Simulation summary

With PBEsol, we obtain for V2Ir3Si [P4/mmm] (remark: without LO-TO splitting) a highest phonon wavenumber at q = 0 (without LO–TO splitting) of 413 cm-1.
With HSE06, we obtain for chalcopyrite copper gallium telluride a computed VBM–CBM gap of 1.31 eV. Experimentally, it has a band gap of 1.23 eV (chalcopyrite).
With r2SCAN, we obtain for LaIr₂In₂ [I4/mmm, #139] a computed VBM–CBM gap of 0.00 eV.
With TM, we obtain for Co4ZrTaSi4 [Cmmm] a computed VBM–CBM gap of 0.00 eV.